DFT results

According to PBEsol on HSE06 geometries, a Lu_Hf center in monoclinic hafnium(IV) oxide (P21/c) (charge +1, spin 1, about C1 symmetry, nucleus: O with 3 Hf at 2.04 to 2.17 Å, 2.72 Å from the atom with the most spin) (remark: a lower, rearranged state exists) has an isotropic ¹⁷O hyperfine coupling a of -3.85 MHz, an axial ¹⁷O hyperfine coupling b (A∥ = a + 2b) of -6.77 MHz, a quadrupole coupling eQVzz/h of ¹⁷O of -1.30 MHz and a net spin on the atom (in its Voronoi cell) of 0.099 electrons.